First-principles data

| compound | case | theory | result |
|---|---|---|---|
| the reactant complex of the gas-phase oxidative addition WCp2 + HF → WHCp2F | triplet | ωB97X-D3(BJ) | length of the F–H bond that is cleaved in the reaction 0.95 Å; fluorine-hydrogen bond order from Mayer analysis for the bond that the reaction breaks 0.87; r_W–F (bond formed during the reaction) 3.44 Å; tungsten-fluorine bond order from Mayer analysis for the bond that the reaction forms 0.03; r_W–H (bond formed during the reaction) 2.50 Å; tungsten-hydrogen bond order from Mayer analysis for the bond that the reaction forms 0.10 |
| transition state of the gas-phase oxidative addition RhCp(CO) + HF → RhHCpF(CO) | singlet path | ωB97X-D3(BJ) | F···H separation in the bond undergoing cleavage 1.33 Å; Mayer bond order of the scissile fluorine–hydrogen bond 0.33; r(Rh–F) for the bond being formed 2.10 Å; Rh–F Mayer bond order (forming bond) 0.39; r(Rh–H) for the bond being formed 1.59 Å; Rh–H Mayer bond order (forming bond) 0.58 |
| oxidative addition (OA) saddle point of the gas-phase reaction Ru(CO)4 + HF → RuHF(CO)4 | singlet path | ωB97X-D3(BJ) | F···H separation in the bond undergoing cleavage 1.28 Å; Mayer bond order of the scissile fluorine–hydrogen bond 0.34; r(Ru–F) for the bond being formed 2.16 Å; Ru–F Mayer bond order (forming bond) 0.34; r(Ru–H) for the bond being formed 1.70 Å; Ru–H Mayer bond order (forming bond) 0.53 |